C$_{2}$H$_{6}$* → 2 CH$_{3}$* on Ru(10$\bar{1}$1) was studied in rev-vdW-DF2 (remark: not checked against measurements), where its energy of reaction with all species adsorbed separately equals -0.74 eV.
Within optB88-vdW//rev-vdW-DF2, the reaction CH2CHC* → CHCHC* + H* on Mo(110) (remark: not checked against measurements) is found to have an energy of reaction with all species adsorbed separately of -0.41 eV.